DFT results

rhombohedral TaHf₂Se₆ (space group R3̄), free-standing 2D crystal, 2 monolayers by r2SCAN+D3(BJ) → average nearest-neighbor distance ⟨dNN⟩ 2.618 Å, thickness between the outermost atoms 9.414 Å, mean layer spacing 6.233 Å
TaRhP (space group Pnma), (001) surface, 14.3 Å film by vdW-DF2 (remark: doubtful: it includes the strain energy of another functional's geometry) → specific surface energy 1.4 J m-2
Ag3TaSSe3 (space group R3m) by PET-OMat-S+D3(BJ) (machine-learned potential) → cell volume per atom 28 A^3/atom
LaRhNiSnAs (space group P4/nmm), (101) surface, 11.9 Å film by optB86b-vdW → electron work function 3.4 eV
monoclinic BiTl₂AsTe₄ (space group P2/m), Si substitutional on As, on 1 of 4 sublattice sites by N12 → energy of substitution 0.7 eV
tetragonal Co₂YSi₂ (100) surface (space group I4/mmm), 11.5 Å slab by r²SCAN → average nearest-neighbor distance ⟨dNN⟩ 2.365 Å, geometric slab thickness excluding atomic radii 9.905 Å, shortest interatomic distance 2.177 Å
monoclinic In₄PdCa (space group P2₁/m), neutral vacant In site (next to 3 Ca, 6 In and 3 Pd), calculated in a cell of 24 atoms by r²SCAN → density of states within about 0.4 eV of the Fermi energy 0.411 states/eV per atom
tetragonal Co₄Y₂Si₃P (space group P4mm), Ni substitutional on Co (next to 4 Si), on 1 of 16 sublattice sites by optPBE-vdW (remark: doubtful) → net spin magnetic moment per cell 2.032 μ_B
tetragonal ZnCr₄V₅ (110) surface (space group P4/mmm), 6.2 Å slab by r²SCAN → specific surface energy 3.0 J m-2
trigonal AlCoRhRu (112̄0) surface (space group P3m1), 6.8 Å slab by r²SCAN → average nearest-neighbor distance ⟨dNN⟩ 2.461 Å, geometric slab thickness excluding atomic radii 5.759 Å, shortest interatomic distance 2.348 Å
CoNiRu2Cu3 (space group Imm2) by r²SCAN → ρ_calc 10.06 g/cc, average nearest-neighbor distance ⟨dNN⟩ 2.518 Å, lattice parameter a 2.518 Å, length of lattice vector b 3.695 Å, unit-cell edge length c 18.10 Å, mean Ni–neighbor distance (12 nearest neighbors) 2.565 Å
monoclinic RhCoAs₂ (010) surface (space group P2₁/m), 5.3 Å slab by r2SCAN-L (remark: doubtful) → density of states within about 0.2 eV of the Fermi energy 0.688 states/eV per atom
monoclinic In₂HgSe₂Te₂ (space group C2), Al substitutional on In (site 1 of 2), on 1 of 10 sublattice sites by r²SCAN → lattice parameter a 8.594 Å, length of lattice vector b 11.97 Å, unit-cell edge length c 6.156 Å, ⟨dNN⟩ (dopant site, 4-fold coordination) 2.530 Å, relative change in volume per atom -1.162 %
orthorhombic Bi₄Au₄O₄SeS₃ (space group Imm2) by BLYP (remark: doubtful: it includes the strain energy of another functional's geometry) → formation energy referenced to the Cmme phases of AuBiOS and AuBiOSe 1.899 meV atom⁻¹
monoclinic PtZrSe₄ (space group C2/m), free-standing 2D crystal, 1-layer-thick film by HSE06+D3 → calculated minimum direct band gap 1.304 eV
monoclinic AlGa₂InSe₆ (110) surface (space group C2/c), 8.4 Å slab by r²SCAN → IP 6.0 eV
hexagonal NaIBr₂ (112̄0) surface (space group P6₃/mmc), 6.9 Å slab by HSE → calculated VBM–CBM gap 2.6 eV
tetragonal GaRuSr₂N (space group P4/mmm), neutral vacant N site, calculated in a cell of 30 atoms by r²SCAN → average displacement of first-nearest-neighbor atoms away from the defect site 0.087 Å, maximum host-atom displacement Δr_max 0.087 Å
AlB2-type CrB2 (space group P6/mmm) by PBEsol+DMFT → largest paramagnetic-state d-shell local moment at long times 1.043 μ_B, largest equal-time local magnetic moment of any d shell 2.144 μ_B
rhombohedral MnK₄Br₆ (space group R3̄c), neutral vacant Mn site, calculated in a cell of 44 atoms by PBEsol+DMFT → largest paramagnetic-state d-shell local moment at long times 4.865 μ_B, largest equal-time local magnetic moment of any d shell 4.878 μ_B
cubic Bi₂Rh₃S₂ (space group I2₁3), neutral S on the Rh site, 28 atoms per supercell, pure elements as reference by PET-OMat-S (machine-learned potential) → E_f 1.8 eV
CuO (space group P42/mmc), Pd substituting for Cu, 12.5% Pd by r²SCAN → density of states within about 0.4 eV of the Fermi energy 0.546 states/eV per atom
NbWS4 (space group P1), neutral H interstitial, 36-atom cell by HSE12s → density of states within about 0.4 eV of the Fermi energy 0.289 states/eV per atom
TiMo3Se5Te3 (space group P1), neutral Mo vacancy (site 1 of 3), 24-atom cell, from the pure elements by r²SCAN (remark: doubtful: it includes the strain energy of another functional's geometry) → E_f 4.3 eV
3R-copper gallium oxide, Pd substitutional on Cu, 25% Pd doping by PBEsol+DMFT → largest paramagnetic-state d-shell local moment at long times 0.480 μ_B, largest equal-time local magnetic moment of any d shell 0.840 μ_B
monoclinic La₆CO₅ (space group C2/m), neutral O self-interstitial, calculated in a cell of 36 atoms by optB88-vdW → density of states within about 0.4 eV of the Fermi energy 0.334 states/eV per atom
Sc4RhCo2Zn (space group R-3m), Ni substituting for Rh, 1 in 4 by r²SCAN → lattice parameter a 4.534 Å, unit-cell edge length c 22.33 Å, ⟨dNN⟩ (dopant site, 8-fold coordination) 2.748 Å, relative change in volume per atom -0.427 %
tetragonal Co₅Fe₃ (space group P4mm), Ni substitutional on Co (site 1 of 5), on 1 of 20 sublattice sites by r2SCAN+rVV10 → density of states within about 0.4 eV of the Fermi energy 0.671 states/eV per atom, spin polarization around the Fermi energy -60.29 %, net spin magnetic moment per cell 70.83 μ_B, maximum local spin moment 3.032 μ_B
trigonal dimolybdenum carbide (Mo₂C) (space group P3̄1m), Re substitutional on Mo, on 1 of 18 sublattice sites by HSE → energy of substitution 0.5 eV
orthorhombic AuHfN (space group Pmmn) by MVS → density of states within about 0.2 eV of the Fermi energy 0.150 states/eV per atom
Ta2Nb2Mn (space group I4/mmm) by PET-OMat-S (machine-learned potential) → wavenumber of the lowest-lying optical phonon at the Brillouin zone centre (negative if imaginary) 62.83 1/cm
monoclinic InTlF₃ (110) surface (space group C2/m), 12.5 Å slab by GGA-PBEsol → EA 3.6 eV